Simulation summary

crystal; method; remark; dimerization energy per dimer, negative if bound [eV]
gaseous GaF(C2H5)2; ωB97M-V//r2SCAN+rVV10; only r2SCAN+rVV10 has a lab check's verdict; -1.75